Q: What does r²SCAN give for the (110) surface of NiSi (Pnma) (MnP-type structure, axes b < a < c, 16.8 Å slab, relaxed in the 1×1 cell, a corrugated cut whose sides interlock by 0.40 Å, with Si outermost on both sides)?
A: The electron work function is 4.7 eV.
Experiment gives NiSi (Pnma) a work function of 4.82 eV.

Q: What does r2SCAN+rVV10 give for a single Co adatom on Mo(110) with Cu in a quarter of its top layer (remark: functionals disagree on its spin; the added element's arrangement is assumed)?
A: The minimum adatom–Cu distance at the TS of the lowest-barrier hop is 2.31 Å, the z$_{TS}$ − z$_{top}$(clean) for the lowest-barrier hop is 1.80 Å, the q$_{Bader}$(TS), lowest-barrier hop is -0.06 e and the magnitude of the adatom's Hirshfeld spin moment at the transition state of the lowest-barrier hop is 2.22 Bohr magnetons.

Q: What does HSE06 on r2SCAN geometries give for an In atom (neighbours O at 2.08, 2.10, 2.11, 2.14 and 2.63 Å; H at 1.98 Å; nearest metal In at 3.31 Å; 1.98 Å from the defect) at an O vacancy holding two H (charge +2; as one H on metal and a hydroxyl; the missing O was bonded to 3 In and 1 Zn; nearest metals In at 2.1 Å, In at 2.1 Å, In at 2.6 Å, Zn at 2.9 Å and In at 3.2 Å) in amorphous In-Zn-O with In:Zn = 2:1 (remark: such values missed their lab check, which had only other elements; a learned potential made the glass)?
A: The ¹¹⁵In quadrupolar coupling constant C_Q is 208 MHz and the EFG asymmetry parameter η is 0.79.

Q: What does HSE06 ΔSCF on r2SCAN+rVV10 geometries give for a surface O atom (bonded to Si, and to Fe of the adsorbate; 0.4 Å below the adsorbate-free surface's top heavy atom) beside the adsorbed product of the step O-Fe(C5H5)* + H2S → O-Fe(SH)* + CpH (earlier: FeCp2 binds at O-H and loses Cp as CpH) on α-cristobalite SiO$_{2}$(101) surface with 4.9 single silanol groups per nm² (coverage 0.61 per nm²) (remark: its lab check passed, but had no case like this; the product may have lower forms)?
A: The E$_{B}$(O 1s) (adsorbate-free surface E$_{vac}$ = 0, calibrated to one experimental line) is 536.51 eV and the ΔBE(O 1s) vs. the substrate peak is -1.44 eV.

Task: estimate the HSE06-D3(BJ)//r2SCAN+rVV10 with a CCSD(T) cluster correction result for the etch step (*N)2(*NH)Si(OH) + H2O(g) → (*N)(*NH)Si(OH)2 + *NH (H2O breaking the Si-N back bond (to *N), with a neighbouring group of the surface as the proton's relay) on β-Si$_{3}$N$_{4}$(0001) with a mixed termination of 6.0 OH nm⁻² and 6.0 NH nm⁻² (1.50 nm² cell) (remark: not checked against measurements; the surface is metastable, as it has a lower form).
Answer: adsorption energy E$_{ads}$ before reaction (negative = exothermic) -0.56 eV and reaction energy from separated reactants to product 0.78 eV

Task: estimate the LDA result for the Co-doped Σ7 (321)[-111] symmetric tilt grain boundary of fcc Ir (substituting for Ir, 3.62 solute atoms per nm²).
Answer: moment on the Co solute atom 1.05 Bohr magnetons

Q: What does PBE0-D3(BJ)/SMD//B3LYP-D4 give for aqueous Si–N bond cleavage in Si(NH$_{2}$)F$_{2}$-NHSiH$_{3}$ (Si3N4 cluster model) by H2O with the assistance of NH$_{3}$ (3 further explicit waters, etchant at 1 mol/L, an alternative to the lowest path found, associative path) (remark: this method missed its lab check; ωB97M-V's Si-N barriers are far below those from measured etch rates)?
A: The Gibbs free energy barrier at 25 °C (largest rise from the reactants or any preceding minimum) is 45.7 kJ/mol.

Q: What does r2SCAN on HSE06 geometries give for W on Hf's site in HfO2 (Pca21) (charge -3, spin 1/2, about C1 symmetry, nucleus: Hf with 7 O at 2.03 to 2.28 Å, 3.04 Å from the atom with the most spin) (remark: the electron may be partly the host's own)?
A: The Voronoi atomic spin population ρ is 0.000 electrons.

Q: What does r2SCAN+rVV10 on rev-vdW-DF2 geometries give for an ordered monolayer of the carboxylic acid C19H38O2 (R-COOH → RCOO* + H*, R = octadecyl, H* on a surface anion) on bare rutile GeO$_{2}$(110) (3.74 molecules per nm², 2 per cell) (remark: not checked against measurements; sensitive to the slab's thickness)?
A: The grafting energy per molecule from the vapour onto the ungrafted surface (favourable when negative) is -3.71 eV.

Q: What does r2SCAN with HSE06 band edges give for aluminum-site lead (Pb$_{Al}$) in ordered In$_{0.5}$Al$_{0.5}$P (P-4m2) (with the pure elements as reservoirs) (remark: not checked against measurements)?
A: The formation energy for E$_{F}$ in the middle of the band gap is 2.34 eV and the favored charge state for the Fermi level at the gap center is 1 e.

Q: What does harmonic transition-state theory on rev-vdW-DF2 give for H loss from Ta(NH)I$_{3}$* to give TaNI$_{3}$* and H* on the N-terminated (10-11) facet of epsilon-TaN (remark: this method missed its lab check on barriers; further bonds break past the saddle)?
A: The 300 °C reverse rate constant per site at unit coverages, log10(k/s⁻¹) is -13.9.

Task: estimate the r2SCAN+rVV10 result for one Ne atom on free-standing monolayer 1H-MoS2 with a vacancy of one Mo and all its six S neighbours (at the transition state for passing through).
Answer: sheet distortion energy ΔE$_{dist}$ 0.03 eV and total spin moment M$_{s}$ 6 Bohr magnetons

Task: estimate the BEEF-vdW on rev-vdW-DF2 geometries result for an ordered monolayer of the thiol C10H5F17S (R-SH → RS* + H*, R = 1H,1H,2H,2H-perfluorodecyl, H* on a surface anion) on bare α-Al2O3(1-102) (remark: not checked against measurements; a small difference, which magnifies errors).
Answer: incremental reaction energy per added molecule (2.05 → 2.74 nm⁻², negative if exothermic) -2.0 eV and incremental reaction energy per added molecule (2.74 → 3.08 nm⁻², negative if exothermic) -0.3 eV

Task: estimate the r²SCAN result for a Ga dangling bond (backed by three N) near the interface of SiO2 on the polar faces of Al0.25Ga0.75N (0.6 Å into the Al0.25Ga0.75N from interface 1, the metal face, (0001), of Al0.25Ga0.75N against SiO2, total charge 0, reaction: Ga-F + H2O → Ga-OH + HF) (remark: one path at one site in one model; not checked against measurements).
Answer: forward activation energy 1.18 eV, reverse activation energy 0.08 eV and ΔE$_{rxn}$ 1.10 eV

Task: estimate the rev-vdW-DF2 result for SiCl3F adsorbed on Si-terminated ZrSi2(021) (axes c < a < b) (remark: this method missed its lab check).
Answer: adsorption energy E$_{ads}$ (negative = bound) -0.35 eV and formation energy relative to HF(g), SiH$_{4}$(g), HCl(g) and H$_{2}$(g) -3.99 eV

Task: estimate the rev-vdW-DF2 result for CH$_{3}$C(CH)CH adsorbed on Al/Cu-terminated θ-CuAl$_{2}$ (101) slab (remark: the surface itself rearranges).
Answer: net charge of the adsorbed species by Bader analysis -1.92 e, Δφ on adsorption at 1.41 nm² per adsorbate -0.31 eV and ω$_{max}$ of the adsorbate (harmonic) 3029 cm⁻¹

Q: What does HISS give for carbon substituting for oxygen together with added hydrogen near the amorphous HfO$_{2}$/amorphous InGaZnO$_{4}$ interface (3.7 Å into the amorphous InGaZnO4 from interface 2) (remark: one site in one model; one charge is only metastable; the glass itself may hold the carrier; the passivant doesn't stay bonded at the defect; includes a wider rearrangement of the stack; its depth differs with its charge; the same calculation in HSE06 missed its lab check)?
A: The (+5/+3) charge transition level above the a-InGaZnO$_{4}$ VBM is 4.40 eV.

Q: What does GGA-PBEsol give for the antipolar Pbca phase of Hf$_{0.5}$Zr$_{0.5}$O$_{2}$ with Ba substituted on 3.12% of the cation sites and 1.56% of the O sites vacant for charge compensation (clamped to the polar phase's (001) plane at +1% biaxial strain, in its own lowest orientation, one quasi-random Zr16Hf15BaO63 cell) (remark: not checked against measurements)?
A: The smallest pseudocubic lattice constant is 4.987 Å, the b$_{pc}$ (a$_{pc}$ ≤ b$_{pc}$ ≤ c$_{pc}$) is 5.088 Å and the longest pseudocubic lattice constant is 5.315 Å.

Q: What does r2SCAN ΔSCF on r2SCAN+rVV10 geometries give for an F atom (bonded to Al of the surface; the higher in binding energy of 2 such) of reacted hexafluorobutadiene (split into 3 × F (on Al) and C4F3 (on Al and N)) on AlN(10-10) (clean surface) (coverage 1.08 per nm²) (remark: its lab check passed, but had no case like this; other products may be lower)?
A: The E$_{B}$(F 1s) (adsorbate-free surface E$_{vac}$ = 0, calibrated to one experimental line) is 689.24 eV.

Task: estimate the r2SCAN+rVV10 result for the etch reaction SnO2(s) + 4 iPrOH(g) → Sn(OiPr)4(g) + 2 H2O(g) of bulk SnO2 (P42/mnm).
Answer: overall ΔE per removed atom 1.88 eV

Task: estimate the PW6B95-D3(BJ)//ωB97X-D3(BJ) result for the gas-phase oxidative addition Ru(acac)2(CO) + HI → RuH(acac)2I(CO) (acac: acetylacetonate) (remark: the same calculation in ωB97M-V missed its lab check on activation energies).
Answer: enthalpy of the singlet transition state for step 2 of 2 relative to the separated reactants at 298 K 20.4 kJ/mol

Task: estimate the HISS result for C on O's site in HfZrO4 (Pc) (on the O site with 2 Hf + 2 Zr neighbours at a mean 2.19 Å, and after taking an electron on the O site with 2 Hf + 2 Zr neighbours at a mean 2.19 Å, net spin 0 μB at charge +4 and 1 μB at charge +3, in a metastable form at charge +3) (remark: it has rearranged away from the named sites; the carrier changes its orbital on the way; from an extrapolated curve; such barriers missed their lab check, and real ones can be far lower).
Answer: electron capture barrier E$_{b}$ (classical, CCD, initial charge state q = +4) 0.02 eV

Q: What does r²SCAN give for an O atom (bonded to 3 In and 1 Ga; 2.77 Å from the defect) at interstitial H (charge -1; as H on metal; nearest metals In at 1.7 Å, In at 2.7 Å, In at 2.9 Å, In at 3.3 Å and In at 3.4 Å) in amorphous In-Ga-O with In:Ga = 2:1 (remark: not checked against measurements; a learned potential made the glass; usually not the lowest form at this charge; includes a lasting rearrangement of the glass; without the cell's charged background, about 0.2 eV higher per unit of positive charge; with the core hole its sign may differ)?
A: The initial-state oxygen 1s core-electron binding energy minus its mean value in the film without defects is 0.25 eV and the defect-induced initial-state shift in the O 1s binding energy of the same atom is -0.34 eV.

Q: What does LAK on r2SCAN geometries give for an O atom (bonded to 3 Ga; 2.79 Å from the defect) at an O vacancy (charge +2; the missing O was bonded to 3 Ga; nearest metals Ga at 1.8 Å, Ga at 2.0 Å, Ga at 2.4 Å, Ga at 3.2 Å and Ga at 3.2 Å) in amorphous Ga-Zn-O with Ga:Zn = 5:1 (remark: such values missed their lab check; a learned potential made the glass)?
A: The ¹⁷O quadrupole coupling constant (C_Q) is 6.10 MHz.